* YNi4B (space group No. 191), 5 GPa: vdW-DF2 near-Fermi-level density of states (DOS, window half-width ≈ 0.4 eV) 0.540 states/eV per atom
* Hf3Fe4Sn (space group No. 166): rVV10 (remark: doubtful: the gap is so narrow that the bands may be inverted) electron band mass 0.21 mₑ
* VNi5As (space group No. 123): r²SCAN net magnetization 0.19 Bohr magnetons per atom
* SrCu5Te6 (space group C2/m): GGA-PBEsol near-Fermi-level density of states (DOS, window half-width ≈ 0.4 eV) 0.427 states/eV per atom
* Rb2SiAsP (space group No. 46): LAK (remark: doubtful: it includes the strain energy of another functional's geometry) enthalpy of formation -0.57 eV per atom
* Co2IrNi3Ga2 (space group No. 115), +0.75% equibiaxial strain in (001): r²SCAN near-Fermi-level density of states (DOS, window half-width ≈ 0.2 eV) 0.584 states/eV per atom, spin polarisation of the electronic states near the Fermi level -48.81 %, max. atomic spin moment m_s 1.791 μ_B, energy relative to the unstrained structure 0.693 meV per atom, half-trace of the in-plane stress tensor (compression negative) 1.246 GPa
* AuGaS2 (space group I-42d), on the lattice of AgGaS2: HSE theoretical direct gap E_g,dir 1.001 eV, directionally averaged hole effective mass (harmonic mean) 0.384 mₑ
* Zr4Co5Ag3Sn4 (space group No. 215): HSE near-Fermi-level density of states (DOS, window half-width ≈ 0.4 eV) 0.322 states/eV per atom, spin polarisation of the electronic states near the Fermi level -12.40 %, max. atomic spin moment m_s 1.940 μ_B
* CaLaGaGe (space group No. 38): GGA-PBEsol polycrystalline shear wave velocity 2.567 km s⁻¹, Debye temperature from elastic wave velocities 287.8 K
* chalcopyrite MgGeP2: LAK enthalpy of formation -0.42 eV per atom
* Ag4In4Se5S3 (space group No. 1), +1% equibiaxial strain in (001): GW (G0W0 from r2SCAN) theoretical electronic band gap 0.95 eV
* CH4N2S (space group P-421m): HSE06+D3 (remark: doubtful: two programs disagree under rVV10) lattice parameter along the a axis 6.043 Å